Simulation summary

compound & symmetry & theory & result \\
\hline
monoclinic ZrTiC (zirconium titanium carbide) & C2/m, No. 12 & DFT (r2SCAN) & plasma frequency 3.36 eV; rms Fermi velocity 3.20 ×10⁵ m/s; resistivity times mean free path 14.9 ×10⁻¹⁶ Ω m²; lowest plasma frequency 2.50 eV; highest plasma frequency 3.82 eV; resistivity times mean free path along best axis 11.8 ×10⁻¹⁶ Ω m² \\
rhombohedral Ti$_3$Mo$_3$Ga$_2$ intermetallic & R32, No. 155 & DFT (r2SCAN) & plasma frequency 2.62 eV; rms Fermi velocity 2.11 ×10⁵ m/s; resistivity times mean free path 16.6 ×10⁻¹⁶ Ω m²; lowest plasma frequency 2.56 eV; highest plasma frequency 2.74 eV; resistivity times mean free path along best axis 14.0 ×10⁻¹⁶ Ω m² \\
tetragonal LuMn$_2$Si$_2$ (lutetium manganese silicide) & I4/mmm, No. 139 & DFT (r2SCAN) & plasma frequency 3.45 eV; rms Fermi velocity 4.35 ×10⁵ m/s; resistivity times mean free path 18.3 ×10⁻¹⁶ Ω m²; lowest plasma frequency 3.32 eV; highest plasma frequency 3.71 eV; resistivity times mean free path along best axis 16.8 ×10⁻¹⁶ Ω m² \\
orthorhombic Ag$_{14}$ZnIn intermetallic & Amm2, No. 38 & DFT (r2SCAN) & plasma frequency 7.32 eV; rms Fermi velocity 11.3 ×10⁵ m/s; resistivity times mean free path 11.1 ×10⁻¹⁶ Ω m²; lowest plasma frequency 7.03 eV; highest plasma frequency 7.55 eV; resistivity times mean free path along best axis 10.2 ×10⁻¹⁶ Ω m² \\
ScNb2Si2 & P4/mbm & DFT (r2SCAN) & plasma frequency 3.37 eV; rms Fermi velocity 4.17 ×10⁵ m/s; resistivity times mean free path 19.0 ×10⁻¹⁶ Ω m²; lowest plasma frequency 1.79 eV; highest plasma frequency 5.27 eV; resistivity times mean free path along best axis 7.99 ×10⁻¹⁶ Ω m² \\
MgIn2Ga6 & P6/mmm & DFT (r2SCAN) & plasma frequency 6.61 eV; rms Fermi velocity 10.3 ×10⁵ m/s; resistivity times mean free path 12.4 ×10⁻¹⁶ Ω m²; lowest plasma frequency 6.43 eV; highest plasma frequency 6.96 eV; resistivity times mean free path along best axis 11.7 ×10⁻¹⁶ Ω m² \\
monoclinic Mg$_4$Zn$_7$ & - & DFT (r2SCAN) & plasma frequency 3.22 eV; rms Fermi velocity 5.51 ×10⁵ m/s; resistivity times mean free path 28.5 ×10⁻¹⁶ Ω m²; lowest plasma frequency 2.97 eV; highest plasma frequency 3.55 eV; resistivity times mean free path along best axis 23.9 ×10⁻¹⁶ Ω m² \\
Sc2AsP & P4/mmm & DFT (r2SCAN) & plasma frequency 2.35 eV; rms Fermi velocity 6.37 ×10⁵ m/s; resistivity times mean free path 58.6 ×10⁻¹⁶ Ω m²; lowest plasma frequency 2.25 eV; highest plasma frequency 2.56 eV; resistivity times mean free path along best axis 50.6 ×10⁻¹⁶ Ω m² \\
cubic ScNiRhAl intermetallic & F-43m, No. 216 & DFT (r2SCAN) & plasma frequency 5.39 eV; rms Fermi velocity 4.95 ×10⁵ m/s; resistivity times mean free path 8.91 ×10⁻¹⁶ Ω m² \\
YPd4Au2 & I4/mmm & DFT (r2SCAN) & plasma frequency 4.22 eV; rms Fermi velocity 5.96 ×10⁵ m/s; resistivity times mean free path 17.8 ×10⁻¹⁶ Ω m²; lowest plasma frequency 3.94 eV; highest plasma frequency 4.72 eV; resistivity times mean free path along best axis 14.6 ×10⁻¹⁶ Ω m² \\
ScAu8Ga2 & C2/m & DFT (r2SCAN) & plasma frequency 3.99 eV; rms Fermi velocity 7.62 ×10⁵ m/s; resistivity times mean free path 25.4 ×10⁻¹⁶ Ω m²; lowest plasma frequency 3.26 eV; highest plasma frequency 4.60 eV; resistivity times mean free path along best axis 19.9 ×10⁻¹⁶ Ω m² \\
orthorhombic K$_2$TlAs (potassium thallium arsenide) & Pbcm, No. 57 & r2SCAN+rVV10 & plasma frequency 0.57 eV; rms Fermi velocity 1.92 ×10⁵ m/s; resistivity times mean free path 360 ×10⁻¹⁶ Ω m²; lowest plasma frequency 0.26 eV; highest plasma frequency 0.84 eV; resistivity times mean free path along best axis 190 ×10⁻¹⁶ Ω m² \\
monoclinic La$_8$IrPd$_2$ intermetallic & C2/m, No. 12 & DFT (r2SCAN) & plasma frequency 2.16 eV; rms Fermi velocity 2.58 ×10⁵ m/s; resistivity times mean free path 29.1 ×10⁻¹⁶ Ω m²; lowest plasma frequency 2.04 eV; highest plasma frequency 2.23 eV; resistivity times mean free path along best axis 27.0 ×10⁻¹⁶ Ω m² \\
orthorhombic Nb$_2$Ru$_5$Ge (niobium ruthenium germanide) & Pbam, No. 55 & DFT (r2SCAN) & plasma frequency 3.42 eV; rms Fermi velocity 3.14 ×10⁵ m/s; resistivity times mean free path 14.4 ×10⁻¹⁶ Ω m²; lowest plasma frequency 2.65 eV; highest plasma frequency 4.01 eV; resistivity times mean free path along best axis 9.68 ×10⁻¹⁶ Ω m² \\
monoclinic MnPtAsO$_6$ & C2/c, No. 15 & r2SCAN+U & plasma frequency 0.47 eV; rms Fermi velocity 1.52 ×10⁵ m/s; resistivity times mean free path 388 ×10⁻¹⁶ Ω m²; lowest plasma frequency 0.30 eV; highest plasma frequency 0.57 eV; resistivity times mean free path along best axis 298 ×10⁻¹⁶ Ω m² \\
Sr2Au3Ga6 & P-62m & DFT (r2SCAN) & plasma frequency 3.91 eV; rms Fermi velocity 5.77 ×10⁵ m/s; resistivity times mean free path 20.1 ×10⁻¹⁶ Ω m²; lowest plasma frequency 3.46 eV; highest plasma frequency 4.68 eV; resistivity times mean free path along best axis 13.0 ×10⁻¹⁶ Ω m² \\